We ran rev-vdW-DF2 on tetragonal MoSi2(112) slab with Si termination and a N(CH3)2 adsorbate layer (1.24 nm² cell) (remark: not checked against measurements; the surface itself rearranges; a forced packing, past saturation) and found that its Ē_f per adsorbate (θ = 7.3 nm⁻², zero of energy: CH4(g), NH3(g), H2(g)) is 1.90 eV.

We ran DFT-r2SCAN on a Si-on-Rh antisite in Rh2 Si1 (space group Pnma, #62) (site of multiplicity 4 and symmetry .m., lowest such form found) and found that its defect relaxation volume (96-site supercell) is 1.7 Å³ and its Bader charge on the Si antisite is 0.64 e.